DFT results

When a surface Zr atom (bonded to 6 O, and to Co of the adsorbate; 1.1 Å below the adsorbate-free surface's top heavy atom) beside intact adsorbed CoCp(CO)2 on bare monoclinic ZrO2(-111) (coverage 0.75 per nm²) is calculated with r2SCAN on r2SCAN+rVV10 geometries (remark: less sure, as electrons probably drifted into a level that the hole pulls down), the net Bader charge of the core-ionized zirconium atom, core-hole charge included is 2.57 e. We ran r2SCAN on r2SCAN+rVV10 geometries on a Zr atom (bonded to 3 N and 5 C, and to 2 O of the surface) of intact adsorbed ZrCp(NMe2)3 on bare monoclinic-phase HfO2 (-111) substrate (coverage 0.76 per nm²) and found that its Bader effective charge of zirconium in the ground state is 2.39 e, its net Bader charge of the core-ionized zirconium atom, core-hole charge included is 2.27 e and its adsorbate's uptake of Bader electrons in response to core ionisation (overstates the charge transfer) is 0.28.